Compound	System	Functional	Remark	Result
trivalent silicon defect (neighbors: 2 Ge + 1 Si) near the interface of Si-lattice-matched strained Si0.75Ge0.25(001) with a HfO2-on-SiO2 dielectric	0.6 Å into the Si0.75Ge0.25 from interface 4, the lower (001) face of Si0.75Ge0.25 against SiO2, total charge 0, reaction: Si-H + NH3 → Si-NH2 + H2	hybrid DFT (HSE06)	one path at one site in one model; the bonds that change differ from those named; an end point may not be fully relaxed; not checked against measurements	energy of the initial state with respect to a lone neutral passivated site and a free NH3 molecule 0.78 eV
a Si dangling bond (backed by three N) near the interface of Si3N4 on the polar faces of GaN	1.0 Å into the amorphous Si3N4 from interface 2, the N face, (000-1), of GaN against Si3N4, total charge 0, reaction: Si-H + NH3 → Si-NH2 + H2	DFT (r2SCAN)	one path at one site in one model; not checked against measurements	energy of the initial state with respect to a lone neutral passivated site and a free NH3 molecule 0.19 eV; relative energy of the transition structure (zero: neutral passivated defect alone + gaseous NH3) 2.22 eV; final-state energy relative to the isolated neutral passivated site and gas-phase NH3 1.03 eV
Si dangling bond back-bonded to two N and one O near the Si2N2O/Si(001) interface	3.4 Å into the amorphous Si2N2O from interface 2, total charge 0, reaction: Si-H + NH3 → Si-NH2 + H2	hybrid DFT (HSE06)	one path at one site in one model; the bonds that change differ from those named; not checked against measurements	energy of the initial state with respect to a lone neutral passivated site and a free NH3 molecule 0.72 eV; relative energy of the transition structure (zero: neutral passivated defect alone + gaseous NH3) 3.21 eV; final-state energy relative to the isolated neutral passivated site and gas-phase NH3 2.22 eV
Si dangling bond backed by two C and one N near the nitrided SiO2/4H-SiC(11-20) interface	0.6 Å into the 4H-SiC from interface 1, total charge 0, reaction: Si-H + NH3 → Si-NH2 + H2	HISS	one path at one site in one model; not checked against measurements	energy of the initial state with respect to a lone neutral passivated site and a free NH3 molecule 0.84 eV; final-state energy relative to the isolated neutral passivated site and gas-phase NH3 0.22 eV
near-interface Si dangling bond (back bonds: 2 Si, 1 O) in a HfO2/SiO2/Si(001) stack	0.5 Å into the Si from interface 4, the lower (001) face of Si against SiO2, total charge 0, reaction: Si-H + NH3 → Si-NH2 + H2	HISS	one path at one site in one model; the molecule starts bonded to another atom; not checked against measurements	energy of the initial state with respect to a lone neutral passivated site and a free NH3 molecule -1.44 eV